Calculated properties

- NbNiB2 (Pnma), Al substituting for Ni, 12.5% Al: SCAN+rVV10 N(E) within ~0.4 eV of EF 0.346 states/eV per atom
- monoclinic Sc₆GeS₅ (C2/m): DFT-PBEsol N(E) within ~0.4 eV of EF 0.429 states/eV per atom, modulus of rigidity (Hill average) 60.80 GPa, polycrystalline Young's modulus (Hill) 152.4 GPa, Poisson's ratio (Hill) 0.253, longitudinal sound speed in the polycrystalline material 6.819 km s⁻¹, polycrystalline transverse sound velocity 3.920 km s⁻¹
- Ca2RhAl3 (R-3m), neutral Rh vacancy, 24-atom cell: r²SCAN+SOC N(E) within ~0.4 eV of EF 0.481 states/eV per atom
- Ta2Al (I41/amd), Ti substituting for Ta (next to 6 Al and 6 Ta), 1 in 16: DFT-HSE06 N(E) within ~0.4 eV of EF 0.385 states/eV per atom
- trigonal Hf₂CoCu₃Al₂ (P3m1), neutral V_{Hf} defect (8-fold site), 32-site supercell: DFT-HSE06 N(E) within ~0.4 eV of EF 0.393 states/eV per atom
- NbW3Mo8 (Cmmm), V substituting for Mo (next to 6 Mo and 2 Nb), 12.5% V: SCAN+rVV10 N(E) within ~0.4 eV of EF 0.504 states/eV per atom
- TiAuAl2 (P4/mmm), neutral Au vacancy, 32-atom cell: HSE03 N(E) within ~0.4 eV of EF 0.460 states/eV per atom
- orthorhombic SrCu₂Al₃ (Cmcm), neutral Cuᵢ defect, 24-site supercell: r²SCAN+SOC N(E) within ~0.4 eV of EF 0.213 states/eV per atom
- tetragonal TaW₅Mo₂ (I4/mmm): LAK N(E) within ~0.4 eV of EF 0.377 states/eV per atom
- Mo3SnS4Se4 (P3m1), P substituting for S (site 2 of 4), 1 in 12: DFT-r2SCAN N(E) within ~0.4 eV of EF 0.189 states/eV per atom
- orthorhombic Sc₄CSe₃ (Cmmm), neutral Seᵢ defect, 32-site supercell: DFT-PBEsol N(E) within ~0.4 eV of EF 0.342 states/eV per atom
- rhombohedral HfZr₅NbN₇ (R3m), neutral V_{N} defect (site 3 of 7), 42-site supercell: r²SCAN+SOC N(E) within ~0.4 eV of EF 0.314 states/eV per atom
- B2 TiCo (Pm3̄m): revTPSS N(E) within ~0.4 eV of EF 0.846 states/eV per atom, spin polarisation in the vicinity of the Fermi level 47.33 %, largest local spin magnetic moment μ_spin 1.019 Bohr magnetons
- triclinic SnGe₂Si₄ (P1), As_{Sn} defect (next to 1 Ge, 1 Si and 2 Sn), 1 out of 4: DFT-PBEsol N(E) within ~0.4 eV of EF 0.190 states/eV per atom
- ZnIn2 (Fm-3m), Cd substituting for In, 1 in 16: DFT-r2SCAN (remark: doubtful) N(E) within ~0.4 eV of EF 0.327 states/eV per atom
- Pd6NiAg (P4/mmm), neutral Ag vacancy, 32-atom cell: DFT-r2SCAN N(E) within ~0.4 eV of EF 1.079 states/eV per atom, spin polarisation in the vicinity of the Fermi level -41.43 %, total spin magnetic moment of the cell 11.52 Bohr magnetons, largest local spin magnetic moment μ_spin 1.139 Bohr magnetons
- tetragonal YCo₂Ga₂ (I4/mmm), Lu_{Y} defect, 1 out of 5: DFT-r2SCAN N(E) within ~0.4 eV of EF 0.593 states/eV per atom
- monoclinic CaPt₃P (Pm): optB88-vdW N(E) within ~0.4 eV of EF 0.457 states/eV per atom
- Ti3Pt4Si4 (C2/m), neutral Si vacancy (next to 2 Pt, 1 Si and 6 Ti), 33-atom cell: DFT-HSE06 N(E) within ~0.4 eV of EF 0.306 states/eV per atom
- MnRh6Ga (Pmmm), Si substituting for Ga, 1 in 4: mBEEF N(E) within ~0.4 eV of EF 0.893 states/eV per atom, total spin magnetic moment of the cell 0.001 Bohr magnetons, largest local spin magnetic moment μ_spin 3.583 Bohr magnetons
- cubic Mn₂Co₂₁B₆ (Fm3̄m): BEEF-vdW N(E) within ~0.4 eV of EF 1.208 states/eV per atom, spin polarisation in the vicinity of the Fermi level -36.89 %, largest local spin magnetic moment μ_spin 3.050 Bohr magnetons
- cubic Au₃In (Pm3̄m), neutral In_{Au} defect, 32-site supercell: OFR2 (remark: doubtful) N(E) within ~0.4 eV of EF 0.346 states/eV per atom
- tetragonal ordered Hf₀.₅Zr₀.₅Au (P4mm): DFT (LDA) N(E) within ~0.4 eV of EF 0.505 states/eV per atom
- Pt12AgZn3 (P4/mmm), neutral Pt vacancy (site 5 of 5), 32-atom cell: DFT-r2SCAN N(E) within ~0.4 eV of EF 0.727 states/eV per atom